DFT results

TiOCl, sheet / PBEsol / work function Φ: 5.17 eV
AgF, sheet / rVV10 / work function Φ: 7.52 eV
NbSe4Sn, 2D slab, +2% biaxial strain in its plane / PBEsol / work function Φ: 5.50 eV
Au3Ga3Se4Te2, sheet, on the lattice of In3Ga3Se4Te2 / PBEsol+D3(BJ) (remark: doubtful) / work function Φ: 5.26 eV
ZrSnS2Se2, sheet, -0.5% biaxial strain in its plane / PBEsol (remark: doubtful) / work function Φ: 6.05 eV
HfS6TaZr, 2D slab / r2SCAN (remark: doubtful) / work function Φ: 5.27 eV
MoNbS4, 2D slab, +1% biaxial strain in its plane / r2SCAN+rVV10 / work function Φ: 6.22 eV
Nb2S2SeTe, 2D slab / HSE06 (remark: doubtful) / work function Φ: 5.94 eV